First-principles data

rVV10 gives Pb4At7I in Cm, monoclinic a mean electron mass of 0.20 m_e. r2SCAN meta-GGA predicts that Li2CdSiTe2Se2 in C2, monoclinic has a mean electron mass of 0.20 m_e. DFT-LDA gives a freestanding sheet of YSI in Pmmn, orthorhombic (2L) a mean electron mass of 0.53 m_e. LAK gives a freestanding sheet of CrS2 in R3m, rhombohedral (3L) a mean electron mass of 0.86 m_e. r2SCAN meta-GGA gives Ca2Bi2O7 in Imma a mean electron mass of 0.28 m_e. HLE17 gives YAsS4 in P-1, triclinic a mean electron mass of 1.15 m_e. optB88-vdW predicts that SrZn2Sb2O8 in P-3 has a mean electron mass of 0.38 m_e. HSE06 hybrid DFT predicts that CsCaInBr6 in P312 has a mean electron mass of 0.70 m_e. revTPSS gives Cd4S2TeSe in I-4, tetragonal a mean electron mass of 0.09 m_e. r2SCAN meta-GGA gives CdAl4SbAs3Se in Pm (remark: doubtful) a mean electron mass of 0.15 m_e. r²SCAN+SOC gives MgCdZnS3 in P63mc, hexagonal a mean electron mass of 0.20 m_e. DFT-LDA predicts that Mg3SSe2 in Cc, monoclinic has a mean electron mass of 0.19 m_e. N12 predicts that Ti2Pd2GaSb in I-42d, tetragonal (remark: doubtful) has a mean electron mass of 0.88 m_e. r2SCAN meta-GGA predicts that Rb2NbO3F in I4mm (remark: doubtful) has a mean electron mass of 0.46 m_e. r2SCAN meta-GGA gives Cd3SnSe4 in I-42m, tetragonal (remark: doubtful) a mean electron mass of 0.80 m_e. HISS gives RbCoBiCl6 in P312 (remark: doubtful) a mean electron mass of 5.07 m_e.